Calculations on Mg6ZnO7 (space group I4/mmm) (+2.4% biaxial strain in the (110) plane) with rigid-ion Morse (force field) yield an energy relative to the unstrained cell of 9.972 meV/atom and a mean in-plane stress, positive in tension of 6.606 GPa.
With GGA-PBEsol, we obtain for KTlSeS (space group Ima2) a bulk modulus of 23 GPa.
Calculations on TiMoSi4C6 (space group Pmm2) with GGA-PBEsol yield an elastic Debye temperature of 671.4 K.
With HSE, we obtain for Hg2SeTe (space group Pmmn) (on the lattice of Sn2SeTe) a calculated band gap of 0.00 eV.
Calculations on MgZn2Se2Te (space group P3m1) with PET-OMat-S+D3(BJ) (machine-learned potential) yield a volume of 25.7 Å³ per atom.
Calculations on TiSnS4 (space group P3m1) with rVV10 (remark: without LO-TO splitting) yield a top optical phonon of 351 cm⁻¹.
Calculations on hcp Ir (+2.4% biaxial strain in the (11-20) plane) with GGA-PBEsol yield a density of states within about 0.2 eV of the Fermi level of 1.224 states/eV per atom, a mean Fermi velocity of 5.213 10⁵ m/s, an energy relative to the unstrained cell of 35.41 meV/atom and a mean in-plane stress, positive in tension of 16.16 GPa.
With HSEsol, we obtain for LaCu2P2 (space group I4/mmm) a volume of 16.5 Å³ per atom.
With r²SCAN, we obtain for WRu3N4 (space group Cmm2) a volume of 11.5 Å³ per atom.
Calculations on CsBiSeS (space group Cm) with PBEsol+D3 yield a mean electron mass of 0.19 electron masses.
With PET-OMat-S (machine-learned potential), we obtain for Al3BN2Sb2 (space group Cm) a lowest optical phonon at the zone centre (negative if imaginary) of 79.82 cm⁻¹.
With PET-MAD-S 1.6 (machine-learned potential), we obtain for ZrCu5P (space group P4/mmm) a lowest optical phonon at the zone centre (negative if imaginary) of -52.61 cm⁻¹.
Calculations on ordered TaGe0.5Si1.5 (space group P4/nmm) with GGA-PBEsol yield a bulk modulus of 186 GPa.
With HISS+SOC, we obtain for Ag2ZnI4 (space group I-4) an elastic Debye temperature of 113.6 K.
With PET-OMAD-S (machine-learned potential), we obtain for pyrite-type PtP2 a shear modulus (Hill average) of 98.80 GPa, a Young's modulus (Hill average) of 248.6 GPa, an elastic constant C11 of 359.8 GPa, an elastic constant C12 of 77.03 GPa, an elastic constant C44 of 77.47 GPa and a Poisson's ratio (Hill average) of 0.258.
Calculations on NaSbSSe (space group R3m) with GGA-PBEsol yield a volume of 24.2 Å³ per atom.
With LDA, we obtain for Ir5Ni (space group P4/mmm) a density of states within about 0.4 eV of the Fermi level of 1.121 states/eV per atom.
Calculations on NiAuIn4 (space group P4/mmm) with r²SCAN yield a resistivity from phonons at 300 K (in the basal plane) of 6.177 μΩ cm, a resistivity from phonons at 300 K (along c) of 7.780 μΩ cm, an electron-phonon coupling constant λ of 0.303 and an electrons' mean free path at 300 K of 17.09 nm.
Calculations on MgCdSeTe (space group Cc) with r²SCAN yield a volume of 30.8 Å³ per atom.
With LDA, we obtain for Li3TlI4 (space group Cmmm) a mean electronic relative permittivity of 5.164 and a long-wavelength refractive index (mean over directions) of 2.272.
Calculations on Ti4IrCu3 (space group P4mm) with HSE yield a calculated band gap of 0.00 eV.
Calculations on CdSn3 (space group I4/mmm) with rev-vdW-DF2 yield an energy of formation of 0.03 eV per atom.
With rev-vdW-DF2, we obtain for SrCaPt2Ga (space group Imm2) a density of states within about 0.2 eV of the Fermi level of 0.403 states/eV per atom.
Calculations on AuAsSe (space group Cm) with HSE06+D3(BJ) yield a density of states within about 0.2 eV of the Fermi level of 0.294 states/eV per atom.
With TM, we obtain for AuPd (space group I4_1/amd) (on the lattice of PtPd) a calculated band gap of 0.00 eV.
With PBEsol+D3, we obtain for ordered BaI0.5Br1.5 (space group P-4m2) a highest zone-centre vibration of the computed cell of 114.3 cm⁻¹ and an energy of mixing from BaI2 and BaBr2 in the Fm-3m structure of 18.88 meV/atom.
Calculations on ZnGa2SiP4 (space group I-42m) with LDA yield a volume of 19.2 Å³ per atom.
Calculations on PdAuSn4 (space group P4/mmm) with MACE-MPA-0 (machine-learned potential) yield a shear modulus (Hill average) of 19.15 GPa, a Young's modulus (Hill average) of 52.73 GPa, an elastic constant C11 of 95.05 GPa, an elastic constant C12 of 64.44 GPa, an elastic constant C13 of 53.55 GPa and an elastic constant C33 of 107.5 GPa.
Calculations on Sr2AuO4 (space group I4/mmm) with PBEsol+D3(BJ) yield an energy of formation of -1.83 eV per atom.
With Stillinger-Weber (force field), we obtain for ordered CdS0.5Te0.5 (space group Pmn2_1) (remark: without LO-TO splitting) a top optical phonon of 358 cm⁻¹.
Calculations on InSnO2 (space group R-3m) with LDA yield a density of states within about 0.2 eV of the Fermi level of 0.124 states/eV per atom.
With LDA, we obtain for sphalerite-type CdSe (+1.5% uniaxial strain along [110]) a lowest optical phonon at the zone centre (negative if imaginary) of 174.2 cm⁻¹.